Simulation summary

Formula; Case; Theory; Remark; Result
perovskite LaLuO3; (110) film at +2% biaxial strain, space group Pnma; LDA; not checked against measurements; "energy of the strained cell relative to the stress-free cell 20.4 meV per formula unit; average biaxial stress (+ tensile, − compressive) 3.0 GPa"
perovskite GdScO3; (111) film at 0% biaxial strain, space group P21/c; PBEsol; "not checked against measurements; functionals give different space groups"; "energy of the strained cell relative to the stress-free cell 29.9 meV per formula unit; average biaxial stress (+ tensile, − compressive) 2.8 GPa"
perovskite cell of 8 SrTiO3 units with 4 of its strontium atoms replaced by barium; one quasi-random cell, (110) film at 0% biaxial strain, space group Cc; r²SCAN+rVV10; "not checked against measurements; for one orientation of the dopants"; "energy of the strained cell relative to the stress-free cell -0.1 meV per formula unit; average biaxial stress (+ tensile, − compressive) 0.1 GPa"
perovskite cell of 8 SrTiO3 units with 4 of its strontium atoms replaced by barium; one quasi-random cell, (111) film clamped to the lattice of SrRuO3, space group Cc; PBEsol; "not checked against measurements; for one orientation of the dopants"; "energy of the strained cell relative to the stress-free cell 12.5 meV per formula unit; average biaxial stress (+ tensile, − compressive) -3.5 GPa; applied biaxial strain (positive for tension) -1.04 %"